Calculated properties

Calculations on GaAs (space group F-43m) doped with 6.9×10²⁰ cm⁻³ Zr occupying 3.12% of the Ga sublattice (periodic array of neutral dopants, at the undoped r2SCAN lattice, no spin-orbit coupling) with LAK on r2SCAN geometries (remark: not checked against measurements) yield a calculated average energy above E_v of the dopant-induced gap band in the majority-spin channel of 1.31 eV, a calculated lowest energy of the dopant-induced majority-spin band in the gap, referenced to the top of the valence band of 1.20 eV, a calculated upper edge of the majority-spin impurity band in the gap, measured from the valence band maximum of 1.41 eV, an occupied fraction of the impurity-derived majority-spin gap states of 50 %, a degree of localisation on Zr of the majority-spin impurity band in the gap of 70 % and a fraction of the majority-spin in-gap impurity band localized on the nearest neighbors of Zr of 4 %.

With LAK on r2SCAN+rVV10 geometries, we obtain for 2H-WS₂ (P63/mmc) containing 2.3×10²¹ cm⁻³ substitutional F_S defects (6.25% of S sites) (bulk layered crystal, periodic array of neutral dopants, at the undoped r2SCAN+rVV10 lattice, site symmetry m, no spin-orbit coupling) (remark: not checked against measurements; another form is close in energy, and other methods may prefer it) a calculated average energy above E_v of the dopant-induced gap band in the majority-spin channel of 0.07 eV, a calculated lowest energy of the dopant-induced majority-spin band in the gap, referenced to the top of the valence band of -0.11 eV, a calculated upper edge of the majority-spin impurity band in the gap, measured from the valence band maximum of 0.19 eV, an occupied fraction of the impurity-derived majority-spin gap states of 100 %, a degree of localisation on F of the majority-spin impurity band in the gap of 7 % and a fraction of the majority-spin in-gap impurity band localized on the nearest neighbors of F of 73 %.

With TASK on r2SCAN geometries, we obtain for hexagonal AlN (P63mc) in which S substitutes for 1.39% of the N (dopant concentration 6.7×10²⁰ cm⁻³) (periodic array of neutral dopants, at the undoped r2SCAN lattice, site symmetry m, no spin-orbit coupling) (remark: not checked against measurements) a calculated average energy above E_v of the dopant-induced gap band in the majority-spin channel of 4.41 eV, a calculated lowest energy of the dopant-induced majority-spin band in the gap, referenced to the top of the valence band of 4.33 eV, a calculated upper edge of the majority-spin impurity band in the gap, measured from the valence band maximum of 4.44 eV, an occupied fraction of the impurity-derived majority-spin gap states of 100 %, a degree of localisation on S of the majority-spin impurity band in the gap of 0.0 % and a fraction of the majority-spin in-gap impurity band localized on the nearest neighbors of S of 22 %.

With LAK on r2SCAN+rVV10 geometries, we obtain for W-site-doped 2H-WSe₂ (P63/mmc) with an atomic ratio Tc/(W + Tc) of 4.17% (6.7×10²⁰ cm⁻³) (bulk layered crystal, periodic array of neutral dopants, at the undoped r2SCAN+rVV10 lattice, site symmetry mm2, no spin-orbit coupling) (remark: not checked against measurements; another form is close in energy, and other methods may prefer it) a calculated average energy above E_v of the dopant-induced gap band in the majority-spin channel of 0.65 eV, a calculated lowest energy of the dopant-induced majority-spin band in the gap, referenced to the top of the valence band of 0.50 eV, a calculated upper edge of the majority-spin impurity band in the gap, measured from the valence band maximum of 0.72 eV, an occupied fraction of the impurity-derived majority-spin gap states of 100 %, a degree of localisation on Tc of the majority-spin impurity band in the gap of 30 % and a fraction of the majority-spin in-gap impurity band localized on the nearest neighbors of Tc of 16 %.

With TASK on r2SCAN geometries, we obtain for InP (space group F-43m) doped with Pb to 1.2×10²¹ cm⁻³ (6.25% substitution of In) (periodic array of neutral dopants, at the undoped r2SCAN+rVV10 lattice, no spin-orbit coupling) (remark: not checked against measurements; its carriers are neither clearly free nor bound) a calculated average energy above E_v of the dopant-induced gap band in the majority-spin channel of 1.16 eV, a calculated lowest energy of the dopant-induced majority-spin band in the gap, referenced to the top of the valence band of 0.84 eV, a calculated upper edge of the majority-spin impurity band in the gap, measured from the valence band maximum of 1.23 eV, an occupied fraction of the impurity-derived majority-spin gap states of 98 %, a degree of localisation on Pb of the majority-spin impurity band in the gap of 28 % and a fraction of the majority-spin in-gap impurity band localized on the nearest neighbors of Pb of 51 %.